Calculated properties

Formula & Space group & Case & Functional & Remark & Result \\
\hline
Ga$_2$AlInN$_2$As$_2$ & P3m1 & (3+3) SL & rSCAN & doubtful: differences from other cells or methods may come from unequal k-meshes, smearings or other settings & density of states within about 0.4 eV of the Fermi level 0.216 states/eV per atom \\
CoNiCu2 & P4mm & - & GGA-PBE & - & density of states within about 0.4 eV of the Fermi level 0.845 states/eV per atom; spin polarisation near the Fermi level -57.40 %; largest spin moment on one atom 1.660 μB \\
PbSiGe$_2$ & R3m & - & GGA-PBEsol & - & density of states within about 0.4 eV of the Fermi level 0.171 states/eV per atom \\
VGeSe$_4$ & P$\bar{3}$m1 & (1+1) SL & DFT-LDA & doubtful: the average over energy may be far from the value at the Fermi level itself, and can even change the other way & density of states within about 0.4 eV of the Fermi level 0.575 states/eV per atom \\